In₉Ni₄Nd₁₁ [Cmmm, #65] by DFT-r2SCAN → 5d orbital population per Nd atom (occupied states) 2.3, centre of gravity of the occupied Nd 5d states with respect to the Fermi energy -1.87 eV, 3d orbital population per Ni atom (occupied states) 8.9, centre of gravity of the occupied Ni 3d states with respect to the Fermi energy -1.82 eV, 5s orbital population per In atom (occupied states) 1.2, centre of gravity of the occupied In 5s states with respect to the Fermi energy -5.64 eV
Ga₂MgY₂ [P4/mbm, #127] by DFT-r2SCAN → 4d orbital population per Y atom (occupied states) 2.1, centre of gravity of the occupied Y 4d states with respect to the Fermi energy -1.54 eV, 4s orbital population per Ga atom (occupied states) 1.2, centre of gravity of the occupied Ga 4s states with respect to the Fermi energy -6.20 eV, 4p orbital population per Ga atom (occupied states) 2.6, centre of gravity of the occupied Ga 4p states with respect to the Fermi energy -1.75 eV
HfPm₃Na₃S₈ [R3̄m, #166] by r²SCAN+rVV10 → 5d orbital population per Pm atom (occupied states) 1.8, 5d orbital population per Hf atom (occupied states) 2.5, 3p orbital population per S atom (occupied states) 4.8, VBM-referenced center of mass of the occupied S 3p partial DOS -1.56 eV
Hf2Zr3Ni2 [C2/m] by DFT-r2SCAN → 5d orbital population per Hf atom (occupied states) 3.0, centre of gravity of the occupied Hf 5d states with respect to the Fermi energy -1.68 eV, 4d orbital population per Zr atom (occupied states) 3.2, centre of gravity of the occupied Zr 4d states with respect to the Fermi energy -1.84 eV, 3d orbital population per Ni atom (occupied states) 8.8, centre of gravity of the occupied Ni 3d states with respect to the Fermi energy -2.62 eV
NbRuGe [Ima2] by DFT-r2SCAN → 4p orbital population per Ge atom (occupied states) 2.8, centre of gravity of the occupied Ge 4p states with respect to the Fermi energy -4.25 eV
HgYb₂O₄ [C2/m, #12] by DFT-r2SCAN → 5d orbital population per Yb atom (occupied states) 1.2, VBM-referenced center of mass of the occupied Yb 5d partial DOS -3.09 eV, 4f orbital population per Yb atom (occupied states) 13.1, VBM-referenced center of mass of the occupied Yb 4f partial DOS -1.34 eV, 5d orbital population per Hg atom (occupied states) 9.6, VBM-referenced center of mass of the occupied Hg 5d partial DOS -6.56 eV
CaLaMgAg [F-43m] by DFT-r2SCAN → 5d orbital population per La atom (occupied states) 3.0, centre of gravity of the occupied La 5d states with respect to the Fermi energy -1.19 eV, 4f orbital population per La atom (occupied states) 0.1, centre of gravity of the occupied La 4f states with respect to the Fermi energy -0.91 eV, 4d orbital population per Ag atom (occupied states) 9.8, centre of gravity of the occupied Ag 4d states with respect to the Fermi energy -4.66 eV
alpha-CrPO4-type SrCo₂FeP₃O₁₂ by r²SCAN+U → 2p orbital population per O atom (occupied states) 5.1, VBM-referenced center of mass of the occupied O 2p partial DOS -3.85 eV
TiCrCl₆ [C2/c, #15] by r²SCAN+U+rVV10 → 3d orbital population per Cr atom (occupied states) 4.5, VBM-referenced center of mass of the occupied Cr 3d partial DOS -3.32 eV, 3d orbital population per Ti atom (occupied states) 2.4, VBM-referenced center of mass of the occupied Ti 3d partial DOS -2.59 eV, 3p orbital population per Cl atom (occupied states) 5.4, VBM-referenced center of mass of the occupied Cl 3p partial DOS -3.31 eV
Ba₆Sb₂AsBr₃ [C2/m, #12] by r²SCAN+rVV10 → 4s orbital population per As atom (occupied states) 1.8, VBM-referenced center of mass of the occupied As 4s partial DOS -8.53 eV, 4p orbital population per As atom (occupied states) 5.0, VBM-referenced center of mass of the occupied As 4p partial DOS -0.59 eV, 4p orbital population per Br atom (occupied states) 5.8, VBM-referenced center of mass of the occupied Br 4p partial DOS -4.32 eV
C₁₂H₁₀N₂O₃ [P1̄, #2] by r²SCAN+rVV10 → 2p orbital population per C atom (occupied states) 2.8, VBM-referenced center of mass of the occupied C 2p partial DOS -4.76 eV, 1s orbital population per H atom (occupied states) 0.7, VBM-referenced center of mass of the occupied H 1s partial DOS -5.77 eV, 2p orbital population per O atom (occupied states) 4.4, VBM-referenced center of mass of the occupied O 2p partial DOS -3.52 eV
ZnIr₂B [Cmcm, #63] by DFT-r2SCAN → 5d orbital population per Ir atom (occupied states) 8.1, centre of gravity of the occupied Ir 5d states with respect to the Fermi energy -3.48 eV, 3d orbital population per Zn atom (occupied states) 10, centre of gravity of the occupied Zn 3d states with respect to the Fermi energy -7.40 eV, 2p orbital population per B atom (occupied states) 2.5, centre of gravity of the occupied B 2p states with respect to the Fermi energy -5.42 eV
NiNb₂Te₂Se₄ [C2/m, #12] by r²SCAN+rVV10 → 3d orbital population per Ni atom (occupied states) 8.8, centre of gravity of the occupied Ni 3d states with respect to the Fermi energy -1.86 eV, 4d orbital population per Nb atom (occupied states) 4.1, 5s orbital population per Te atom (occupied states) 1.8, centre of gravity of the occupied Te 5s states with respect to the Fermi energy -11.35 eV, 5p orbital population per Te atom (occupied states) 4.1
YHSe [P6̄m2, #187] by DFT-r2SCAN → 4d orbital population per Y atom (occupied states) 2.0, 1s orbital population per H atom (occupied states) 1.2, VBM-referenced center of mass of the occupied H 1s partial DOS -3.27 eV, 4p orbital population per Se atom (occupied states) 4.6, VBM-referenced center of mass of the occupied Se 4p partial DOS -2.50 eV
MoScGe [Pnma, #62] by DFT-r2SCAN → 3d orbital population per Sc atom (occupied states) 1.9, centre of gravity of the occupied Sc 3d states with respect to the Fermi energy -1.65 eV, 4d orbital population per Mo atom (occupied states) 5.3, centre of gravity of the occupied Mo 4d states with respect to the Fermi energy -2.15 eV, 4s orbital population per Ge atom (occupied states) 1.3, centre of gravity of the occupied Ge 4s states with respect to the Fermi energy -9.05 eV
C₉H₁₀N₂O₅ [P1̄, #2] by r²SCAN+rVV10 → 2p orbital population per C atom (occupied states) 2.5, VBM-referenced center of mass of the occupied C 2p partial DOS -4.71 eV, 1s orbital population per H atom (occupied states) 0.6, VBM-referenced center of mass of the occupied H 1s partial DOS -5.84 eV, 2p orbital population per O atom (occupied states) 4.7, VBM-referenced center of mass of the occupied O 2p partial DOS -3.39 eV
PaNi₃O₆ [R3, #146] by r²SCAN+U → 3d orbital population per Ni atom (occupied states) 8.1, VBM-referenced center of mass of the occupied Ni 3d partial DOS -3.15 eV, 6d orbital population per Pa atom (occupied states) 1.6, VBM-referenced center of mass of the occupied Pa 6d partial DOS -4.30 eV, 5f orbital population per Pa atom (occupied states) 1.5, VBM-referenced center of mass of the occupied Pa 5f partial DOS -2.40 eV
ZrSc₂Si₂ [P4/mbm, #127] by DFT-r2SCAN → 3d orbital population per Sc atom (occupied states) 1.9, centre of gravity of the occupied Sc 3d states with respect to the Fermi energy -1.55 eV, 4d orbital population per Zr atom (occupied states) 3.1, centre of gravity of the occupied Zr 4d states with respect to the Fermi energy -1.35 eV, 3p orbital population per Si atom (occupied states) 3.2, centre of gravity of the occupied Si 3p states with respect to the Fermi energy -2.59 eV
C12H10Cl2NNaO5 [P-1] by r²SCAN+rVV10 → 1s orbital population per H atom (occupied states) 0.5, VBM-referenced center of mass of the occupied H 1s partial DOS -6.72 eV, 3p orbital population per Cl atom (occupied states) 5.1, VBM-referenced center of mass of the occupied Cl 3p partial DOS -3.91 eV
PdSrF₄ [Fddd, #70] by DFT-r2SCAN → 4d orbital population per Pd atom (occupied states) 8.4, VBM-referenced center of mass of the occupied Pd 4d partial DOS -1.36 eV, 2p orbital population per F atom (occupied states) 5.7, VBM-referenced center of mass of the occupied F 2p partial DOS -4.50 eV
Mn₂K₃I₂Cl₅ [I4/mmm, #139] by r²SCAN+U+rVV10 → 3p orbital population per K atom (occupied states) 6.0, VBM-referenced center of mass of the occupied K 3p partial DOS -12.48 eV, 3d orbital population per Mn atom (occupied states) 5.2, VBM-referenced center of mass of the occupied Mn 3d partial DOS -3.02 eV, 5p orbital population per I atom (occupied states) 5.7, VBM-referenced center of mass of the occupied I 5p partial DOS -0.75 eV
Rh₂NdB₂C [I4/mmm, #139] by DFT-r2SCAN → 2p orbital population per C atom (occupied states) 3.3, centre of gravity of the occupied C 2p states with respect to the Fermi energy -4.12 eV
Mg₂BaSe₃ [Immm, #71] by r²SCAN+rVV10 → 5p orbital population per Ba atom (occupied states) 6.0, VBM-referenced center of mass of the occupied Ba 5p partial DOS -12.80 eV, 4p orbital population per Se atom (occupied states) 5.4, VBM-referenced center of mass of the occupied Se 4p partial DOS -1.97 eV
AcH(CN₂) [P2₁/m, #11] by DFT-r2SCAN → 2p orbital population per N atom (occupied states) 3.8, VBM-referenced center of mass of the occupied N 2p partial DOS -3.11 eV, 1s orbital population per H atom (occupied states) 1.1, VBM-referenced center of mass of the occupied H 1s partial DOS -0.98 eV